compound	case	method	remark	result
formation of [Pd(C₂H₃O₂)₂(H₂O)₂] from [Pd(C₂H₃O₂)(H₂O)₃]⁺ and C₂H₃O₂⁻ in aqueous solution with loss of H₂O	ligand, in any protonation state: acetate	PBE0-D3(BJ)/SMD//B3LYP-D4 with no outer waters	the same calculation in ωB97M-V/SMD missed its lab check; the method's mean absolute error on like measurements is 10.0 log units	log₁₀ K_bind (25 °C) 11.4
α-gallium(III) nitride	Sc–Be defect pair (Sc_{Ga}–Beᵢ), charge +2, atom: Be with 3 N at 1.63 to 1.68 Å and 5 Ga at 2.24 to 2.57 Å, part of the defect	HSE06 ΔSCF on r2SCAN geometries	such values missed their lab check, which had only other elements	ΔEB(Be 1s) relative to Be_Ga (q = -1) 2.60 eV
the reaction SiH3Cl* → SiH2Cl* + H* on Si-terminated tetragonal MoSi2(112) precovered with 2.4 (CH3)3CN per nm²	1.65 nm² cell	rev-vdW-DF2	not checked against measurements	reaction energy E_rxn, non-interacting separate adsorbates -0.85 eV
Si(100)-(2×1), with one F on each dimer atom	etch step F(g) → F (on the site's own Si), with the surface's Ge-Si (the named bond) parted (the first reaction of F• near the Si-Ge back bond of (*Ge)2(*SiF)SiF; Ge in place of two of the site's Si neighbours), 1.18 nm² cell	r2SCAN+rVV10	the etchant has already bound at the start; the path was followed in a higher electronic state; the saddle may be that of another motion	zero-point energy correction to the activation barrier, measured from the initial state of the path -0.02 eV